DFT results

Calculations on a CoNiB₂(010) slab (Amm2) (7.2 Å film) with PBEsol yield a near-Fermi-level density of states (DOS, window half-width ≈ 0.2 eV) of 0.594 states/eV per atom.

Calculations on a sheet of Sb2Se2Te with PBEsol+D3(BJ) yield a VBM depth below vacuum of 5.57 eV.